Simulation summary

According to PBEsol, BeHg3S4 (P-43m) has a calculated E_gap of 0.4 eV.

At the HSE06@PBE level, CaSiO3 (R-3c) (on the lattice of CaCO3) shows a calculated E_gap of 5.5 eV.

When NaCl (Fm-3m) at ambient pressure is measured, the band gap is 8.97 eV. According to LDA (VWN), B1 NaCl (at 6 GPa) has a calculated E_gap of 5.5 eV.

At the HSE06@PBE level, niningerite (MgS) (+1% uniaxial strain along [001]) shows a calculated E_gap of 3.8 eV.

According to PBEsol0, RbLiO (P4/nmm) has a calculated E_gap of 3.0 eV.

Experimentally, CoAsS (cobaltite, Pca21) has a band gap of 0.5 eV. At the PBEsol level, CoAsS (P2_13) shows a calculated E_gap of 0.8 eV.

When unstrained ZnO (wurtzite, P63mc) is measured, the band gap is 3.2 eV. At the HSE06@PBE level, wurtzite ZnO (P6_3mc) (-1% biaxial strain in the (0001) plane) shows a calculated E_gap of 2.6 eV.

In the lab, unstrained LiI (rock salt, Fm-3m) shows a band gap of 6.1 eV (mostly low-temperature values). According to revPBE, LiI (Fm-3m) (-1% uniaxial strain along [001]) has a calculated E_gap of 4.4 eV.

In experiments on Mg2Sn (Fm-3m), the band gap is 0.33 eV (antifluorite, 0 K). At the PBE+SOC level, antifluorite Mg2Sn shows a calculated E_gap of 0.0 eV.

Experimentally, Li3Sb (Fm-3m) has a band gap of 1.25 eV (β). According to LDA, Li3Sb (Fm-3m) has a calculated E_gap of 0.8 eV.

Experimentally, GaP (F-43m) has a band gap of 2.24 eV (p-type). At the GW (G0W0@LDA) level, zinc-blende GaP (-0.8% biaxial strain in the (001) plane) shows a calculated E_gap of 2.2 eV.

At the WC level, TaNbGe (P3m1) shows a calculated E_gap of 0.0 eV.

At the revPBE level, GaBNP (P3m1) (+3% biaxial strain in the (0001) plane) shows a calculated E_gap of 0.4 eV.

Experimentally, unstrained SiC (3C, F-43m) has a band gap of 2.36 eV (298 K). According to GW (G0W0@PBE), 3C-SiC (F-43m) (+4.5% biaxial strain in the (110) plane) has a calculated E_gap of 1.8 eV.

Measurements on Mg3Sb2 (P-3m1) find a band gap of 0.82 eV (hexagonal). According to HSE06@PBE, α-Mg3Sb2 has a calculated E_gap of 0.5 eV.

At the PBEsol level, NaCdSi (P4/nmm) shows a calculated E_gap of 0.0 eV.